Calculated properties

Nb3WS3Se4Te (space group Cm) by r2SCAN+rVV10 (remark: doubtful: it includes the strain energy of another functional's geometry) -> energy of mixing from W4S3Se4Te and Nb4S3Se4Te in the Cm structure 1.316 meV/atom